At the r2SCAN+rVV10 level, a single Ag adatom at a type-A step edge (square microfacet) of Pt(111) (remark: this method missed its lab check on metal adatoms; the slab's magnetism may be an artefact) shows a ΔE_ads at the bottom of the step, from the free atom (negative for exothermic adsorption) of -3.649 eV.
At the RPBE level, a single Sn adatom at a type-A step edge (square microfacet) of Zn(0001) (remark: the same calculation in r2SCAN+rVV10 missed its lab check on metal adatoms) shows a ΔE_ads at the bottom of the step, from the free atom (negative for exothermic adsorption) of -2.907 eV.
According to r2SCAN+rVV10, a Pd monomer at a close-packed step on Ag(100) (remark: this method missed its lab check on metal adatoms) has a ΔE_ads at the bottom of the step, from the free atom (negative for exothermic adsorption) of -3.893 eV.
According to r2SCAN+rVV10, a single Ti adatom at a type-A step edge (square microfacet) of Cu(111) (remark: this method missed its lab check on metal adatoms; the adatom is metastable, as it's lower once it enters or rearranges the surface) has a ΔE_ads at the bottom of the step, from the free atom (negative for exothermic adsorption) of -4.152 eV.
According to PBEsol, a single Cu adatom at an A step (with a square microfacet) of Hf(0001) (remark: the same calculation in r2SCAN+rVV10 missed its lab check on metal adatoms) has a ΔE_ads at the bottom of the step, from the free atom (negative for exothermic adsorption) of -4.452 eV.
At the PBEsol level, a single Ni adatom at a type-A step edge (square microfacet) of Os(0001) (remark: the same calculation in r2SCAN+rVV10 missed its lab check on metal adatoms) shows a ΔE_ads at the bottom of the step, from the free atom (negative for exothermic adsorption) of -6.053 eV.
At the RPBE level, isolated Nb(ads) at step B (triangular microfacet) of Ti(0001) (remark: the same calculation in r2SCAN+rVV10 missed its lab check on metal adatoms; the adatom is metastable, as it's lower once it enters or rearranges the surface) shows a ΔE_ads at the bottom of the step, from the free atom (negative for exothermic adsorption) of -5.921 eV.
According to RPBE, a single Cu adatom at a type-A step edge (square microfacet) of Zr(0001) (remark: the same calculation in r2SCAN+rVV10 missed its lab check on metal adatoms; the slab's magnetism may be an artefact) has a ΔE_ads at the bottom of the step, from the free atom (negative for exothermic adsorption) of -3.531 eV.
According to r2SCAN+rVV10, a single Ti adatom at a close-packed step of fcc Co(100) (remark: this method missed its lab check on metal adatoms) has a ΔE_ads at the bottom of the step, from the free atom (negative for exothermic adsorption) of -5.250 eV.
According to RPBE, a single Zn adatom at a close-packed step of Ir(100) (remark: the same calculation in r2SCAN+rVV10 missed its lab check on metal adatoms) has a ΔE_ads at the bottom of the step, from the free atom (negative for exothermic adsorption) of -2.130 eV.
At the RPBE level, a Bi monomer at a close-packed step on W(110) (remark: the same calculation in r2SCAN+rVV10 missed its lab check on metal adatoms) shows a ΔE_ads at the bottom of the step, from the free atom (negative for exothermic adsorption) of -4.083 eV.
According to r2SCAN+rVV10, a Bi monomer at a close-packed step on Nb(110) (remark: this method missed its lab check on metal adatoms; the slab's magnetism may be an artefact) has a ΔE_ads at the bottom of the step, from the free atom (negative for exothermic adsorption) of -4.938 eV.
According to r2SCAN+rVV10, a Fe monomer at a close-packed step on Rh(100) (remark: this method missed its lab check on metal adatoms; the program warned about an electronic state; the slab's magnetism may be an artefact) has a ΔE_ads at the bottom of the step, from the free atom (negative for exothermic adsorption) of -5.311 eV.
At the r2SCAN+rVV10 level, a single Nb adatom at a type-A step edge (square microfacet) of Al(111) (remark: this method missed its lab check on metal adatoms; the adatom is metastable, as it's lower once it enters or rearranges the surface; functionals disagree on its spin) shows a ΔE_ads at the bottom of the step, from the free atom (negative for exothermic adsorption) of -5.155 eV.